Computed values

tetragonal RuFe$_2$ZnC [P4/mmm], external pressure of 5 GPa | PBEsol | (V − V$_0$)/V$_0$: -2.075 %
AuTaBr6 [R-3], at 4 GPa | HSE06 | (V − V$_0$)/V$_0$: -13.40 %
hexagonal MoNi$_5$ [P$\bar{6}$2m], external pressure of 10 GPa | r²SCAN | (V − V$_0$)/V$_0$: -3.691 %
trigonal In$_2$AlPAs$_2$ [P3m1], external pressure of 6 GPa | HSE06 | (V − V$_0$)/V$_0$: -7.324 %
trigonal ordered Sn$_{0.375}$Ge$_{0.25}$Si$_{0.375}$ [P3m1], external pressure of 1 GPa | r²SCAN | (V − V$_0$)/V$_0$: -1.565 %
AgInS2 [R-3m], at 16 GPa | HSE06 | (V − V$_0$)/V$_0$: -14.08 %
Sc4ZrFe5 [P4/mmm], at 2 GPa | r²SCAN (remark: doubtful: the cell's symmetry or starting geometry may have kept it from a lower structure) | (V − V$_0$)/V$_0$: -3.132 %
rhombohedral In$_3$GaNAs$_3$ [R3m], external pressure of 8 GPa | r²SCAN | (V − V$_0$)/V$_0$: -9.713 %
triclinic CH$_6$N$_3$O$_4$Re [P$\bar{1}$], external pressure of 2 GPa | r2SCAN+D3(BJ) | (V − V$_0$)/V$_0$: -7.526 %
tetragonal BaPbTiNbO$_6$ [I4/mmm], external pressure of 3 GPa | r²SCAN | (V − V$_0$)/V$_0$: -1.560 %
hexagonal LuNiPb [P6$_3$mc], external pressure of 2 GPa | r²SCAN | (V − V$_0$)/V$_0$: -2.284 %
rhombohedral FeNiF$_6$ [R$\bar{3}$], external pressure of 2 GPa | r²SCAN | (V − V$_0$)/V$_0$: -5.028 %